Computed values

Within HSE12s, the (10-11) surface plane of Sn<sub>3</sub>Sb<sub>2</sub>Se<sub>6</sub> (P-31m, #162) (9.3 Å film) is found to have a calculated smallest direct gap of 0.977 eV.